Simulation summary

Crystal	Symmetry	System	Functional	Remark	Result
ZnO (zinc oxide)	-	Li_Zn-N_O associate	r2SCAN	the host may rearrange around Li_Zn–N_O(+2)	charge-state transition level (1-/2+) referenced to the VBM 0.14 eV
Nb2CS2	R-3m	-	r²SCAN+rVV10	-	area-normalized exfoliation energy 25.3 meV Å⁻²; energy per atom required to isolate a layer from the bulk 47 meV per atom; density of states D(E_F) of the free-standing layer 0.29 per eV per atom; monolayer work function 5.79 eV; monolayer thickness t (top to bottom atomic plane) 5.63 Å
AlN (aluminum nitride)	-	Y_Al-Zr_Al associate	r2SCAN	-	lowest obtained energy ΔE_min at 4.37 Å defect spacing and charge +1, measured from the closest-pair configuration -0.01 eV
Dy2MgGe2	P4/mbm	(100) surface, ending in Mg over Ge	r2SCAN	-	vacuum work function 3.9 eV
MgCdO2	R-3m	Tb on Cd's site, in the growth that favours it most	r²SCAN with HSE06 band edges	-	formation energy E_f of the defect with charge +1 for a Fermi level at the top of the valence band -2.07 eV; formation energy E_f of the defect with charge 0 for a Fermi level at the top of the valence band 0.84 eV
YBiO3	Pnma, orthorhombic	Bi_i	r²SCAN with HSE06 band edges	further charges may be stable	ZPL of the conduction-band-to-defect transition (initial charge state +3) 2.01 eV; relaxation energy for electron capture in charge state +3 1.45 eV; average phonon energy for electron capture in charge state +3 27 meV; configuration-coordinate crossing-point barrier for electron capture by the +3 charge state 0.05 eV
CaLaPdZn	Amm2	(100) surface, ending in LaZn over CaPd	r2SCAN	-	vacuum work function 2.9 eV
bixbyite In2O3	Ia-3	In vacancy, site 24d at 0.28 0 0.25, in the growth that favours it most	r²SCAN with HSE06 band edges	further charges may be stable	energy of defect formation with the Fermi level at the gap centre 5.68 eV